clean Ru(0001) surface, band of the antisymmetric deformation of CH3 bonded to three Ru (the lower in wavenumber of 2 such; one mode per cell) at the reacting site before the step Me* + H* → CH4 (earlier: CH4 dissociates at a bond to H), 1.0 nm² supercell | DFT-PBEsol (remark: not checked against measurements) | integrated IR absorption intensity per cell, polarised along the surface normal: 0.3 km/mol
low-density amorphous InGaZnO4 (5.24 g/cm³), In atom (bonded to 5 O at 2.01 to 2.48 Å), pristine structure from quench run 6 | DFT (r2SCAN) (remark: such values missed their lab check, which had only other elements; a learned potential made the glass) | ¹¹⁵In quadrupole coupling C_Q (eQV_zz/h): 385 MHz | electric field gradient asymmetry parameter: 0.83
the reaction MoO2Br2* → MoOBr2* + O* on Mo(110) precovered with 10.7 H per nm², 1.12 nm² cell | rev-vdW-DF2 (remark: this method missed its lab check on clean surfaces' barriers; the layer rearranges into a higher form than its reference, and a lower one may exist) | transition-state level on the energy profile, with the gas-phase reactant as zero: -3.91 eV | change in transition-state energy from the clean surface, with both energies relative to the gas: 1.17 eV
(Gd,Si):ZrO2, tetragonal P42/nmc, 12.5% Gd plus 6.25% Si cation-site substitution with compensating vacancies on 3.12% of O sites, no applied stress, one SQS realization with cell contents Zr26Gd4Si2O62 | hybrid DFT (HSE06) (remark: the same calculation in r2SCAN+rVV10 missed its lab check; the tetragonal cell is distorted, and is tetragonal only on average) | mean strain-clamped static permittivity, electronic plus ionic: 32.4 | lowest principal static dielectric constant at constant strain: 23.7 | median principal value of the static relative permittivity tensor, constant strain: 33.3 | greatest principal value of the static relative permittivity tensor at zero strain change: 40.2